ZnInGa$_{3}$ (Cm) was studied in optB88-vdW, where its average DOS within approximately ±0.2 eV of the Fermi level equals 0.367 states/eV per atom.
AgZr6Sn (P-6m2) was studied in r2SCAN, where its average DOS within approximately ±0.2 eV of the Fermi level equals 0.982 states/eV per atom.
A7 Sb (+1.5% biaxial strain in the (10-10) plane) was studied in v2-sregTM, where its average DOS within approximately ±0.2 eV of the Fermi level equals 0.070 states/eV per atom.
Within HISS, TaPd (P4/nmm) (+0.8% uniaxial strain along [100]) is found to have an average DOS within approximately ±0.2 eV of the Fermi level of 0.331 states/eV per atom, a mean Fermi velocity ⟨v$_{F}$⟩ of 6.458 10⁵ m/s, an E$_{strained}$ − E$_{unstrained}$ of 0.525 meV atom⁻¹ and a uniaxial stress (tension positive) of 1.366 GPa.
Within SCAN, gamma′-TiNi$_{3}$ (remark: doubtful: the average over energy may be far from the value at the Fermi level itself, and can even change the other way) is found to have an average DOS within approximately ±0.2 eV of the Fermi level of 0.291 states/eV per atom and a mean Fermi velocity ⟨v$_{F}$⟩ of 2.471 10⁵ m/s.
TiAl2 (P6222) was studied in r2SCAN, where its average DOS within approximately ±0.2 eV of the Fermi level equals 1.152 states/eV per atom.
Within HSE06, CuAl$_{3}$ (P2$_{1}$/m) (remark: doubtful: the k-mesh, or the interpolation on it, may be too coarse) is found to have an average DOS within approximately ±0.2 eV of the Fermi level of 0.311 states/eV per atom.
Within PBEsol, RbSrMgIn (F$\bar{4}$3m) is found to have an average DOS within approximately ±0.2 eV of the Fermi level of 0.914 states/eV per atom, a mean Fermi velocity ⟨v$_{F}$⟩ of 3.962 10⁵ m/s, a shear modulus (VRH average) of 7.04 GPa, an E$_{VRH}$ of 18.59 GPa, a single-crystal elastic constant C11 of 19.36 GPa and a single-crystal elastic constant C12 of 16.16 GPa.
PtAlGe (F$\bar{4}$3m) (on the lattice of PtAlSn) was studied in OFR2, where its average DOS within approximately ±0.2 eV of the Fermi level equals 0.369 states/eV per atom and its mean Fermi velocity ⟨v$_{F}$⟩ equals 8.438 10⁵ m/s.
Within HISS, SrCuGa2Sn (Imm2) (on the lattice of SrAuGa2Sn) is found to have an average DOS within approximately ±0.2 eV of the Fermi level of 0.307 states/eV per atom.
Ti$_{3}$Mo (Immm) was studied in MS0, where its average DOS within approximately ±0.2 eV of the Fermi level equals 1.224 states/eV per atom and its mean Fermi velocity ⟨v$_{F}$⟩ equals 2.847 10⁵ m/s.
Co$_{3}$Si (Pm$\bar{3}$m) (+0.75% biaxial strain in the (111) plane) was studied in HSE06, where its average DOS within approximately ±0.2 eV of the Fermi level equals 0.274 states/eV per atom, its spin polarization ratio near the Fermi energy equals -5.15 %, its maximum spin magnetic moment on a single atom equals 1.776 Bohr magnetons, its E$_{strained}$ − E$_{unstrained}$ equals 1.582 meV atom⁻¹ and its mean in-plane normal stress in the tension-positive convention equals 2.836 GPa.
Within SCAN, V$_{2}$Os (P$\bar{3}$m1) (on the lattice of Nb2Os) is found to have an average DOS within approximately ±0.2 eV of the Fermi level of 0.619 states/eV per atom.
PtTe$_{5}$ (Cmmm) (at 1.5 GPa) was studied in LDA, where its average DOS within approximately ±0.2 eV of the Fermi level equals 0.333 states/eV per atom.
V$_{4}$InC$_{2}$As (P$\bar{6}$m2) was studied in r²SCAN+D3(BJ)-ATM, where its average DOS within approximately ±0.2 eV of the Fermi level equals 0.607 states/eV per atom.
Within HSE06, CuIn$_{2}$ (Fm$\bar{3}$m) is found to have an average DOS within approximately ±0.2 eV of the Fermi level of 0.295 states/eV per atom and a mean Fermi velocity ⟨v$_{F}$⟩ of 15.08 10⁵ m/s.
Within WC, V$_{2}$Fe (P$\bar{3}$m1) is found to have an average DOS within approximately ±0.2 eV of the Fermi level of 0.608 states/eV per atom.
Within HSE06, Pb$_{2}$TeSe$_{6}$ (C2/m) (remark: doubtful) is found to have an average DOS within approximately ±0.2 eV of the Fermi level of 0.077 states/eV per atom.
VTa (Cmmm) was studied in r²SCAN+D3(BJ)-ATM, where its average DOS within approximately ±0.2 eV of the Fermi level equals 1.606 states/eV per atom, its mean Fermi velocity ⟨v$_{F}$⟩ equals 4.093 10⁵ m/s, its Drude ħω_p (rms average over x, y and z) equals 7.764 eV and its orientation-averaged ρλ product equals 4.066 10⁻¹⁶ Ω m².
Mo2WAl (P4/mmm) (on the lattice of Ti2WAl) was studied in LDA, where its average DOS within approximately ±0.2 eV of the Fermi level equals 1.222 states/eV per atom and its mean Fermi velocity ⟨v$_{F}$⟩ equals 2.742 10⁵ m/s.
SrRu$_{2}$GeAs (I4mm) was studied in r2SCAN, where its average DOS within approximately ±0.2 eV of the Fermi level equals 0.479 states/eV per atom, its Drude ħω_p (rms average over x, y and z) equals 3.775 eV, its basal-plane Drude plasma energy ħω_p equals 3.432 eV, its Drude plasma energy ħω_p along the c axis equals 4.380 eV, its orientation-averaged ρλ product equals 17.11 10⁻¹⁶ Ω m² and its ρλ perpendicular to the c-axis equals 20.51 10⁻¹⁶ Ω m².
LaHgS$_{2}$ (Pmma) was studied in r2SCAN, where its average DOS within approximately ±0.2 eV of the Fermi level equals 0.573 states/eV per atom.
Within LDA, MoAlB MAB phase is found to have an average DOS within approximately ±0.2 eV of the Fermi level of 0.233 states/eV per atom.
Within rVV10, ZrNbV$_{4}$ (F$\bar{4}$3m) (+1% uniaxial strain along [111], other dimensions held) is found to have an average DOS within approximately ±0.2 eV of the Fermi level of 1.836 states/eV per atom.